Simulation summary

With PBE, we obtain for a (010) film of CrMnAs2 (about 12 Å thick (on the ordered crystal's own axes), with Mo for the outermost Cr) a N(E) within ~0.2 eV of EF of 0.761 states/eV per atom, a near-EF spin polarization of 8.00 % and a largest local spin magnetic moment μ_spin of 1.969 μB.

Calculations on ordered HgS0.5Te0.5 [R3m] with PBEsol yield a N(E) within ~0.2 eV of EF of 0.093 states/eV per atom.

With LDA, we obtain for a 2D form of Br2CoCrS2 [Pmm2] (2-layer slab) (remark: doubtful) a N(E) within ~0.2 eV of EF of 0.309 states/eV per atom and a near-EF spin polarization of 17.88 %.

With PBEsol, we obtain for a (0001)-oriented film of La3Y (ca. 9 Å thick, outermost lanthanum exchanged for calcium) a N(E) within ~0.2 eV of EF of 1.488 states/eV per atom.

With PBE, we obtain for AgAu3In [P3m1] a N(E) within ~0.2 eV of EF of 0.332 states/eV per atom.

Calculations on tetragonal Pt2Si (1 0 0) (6.0 Å thick film) with PBE yield a N(E) within ~0.2 eV of EF of 0.379 states/eV per atom.

Calculations on α-MoSi2 (1 1 0) (4.6 Å thick film) with PBE yield a N(E) within ~0.2 eV of EF of 0.716 states/eV per atom.

Calculations on PtSi2Zr (1 0 0) [Pmn2_1] (6.1 Å thick film) with r2SCAN yield a N(E) within ~0.2 eV of EF of 0.471 states/eV per atom.